First-principles data

| Compound | Symmetry | Method | RPA cohesive energy [eV/atom] |
|---|---|---|---|
| tetragonal Al2SiZr | I-4m2 | the RPA on formation and cohesion (on r²SCAN's orbitals) | 4.67 |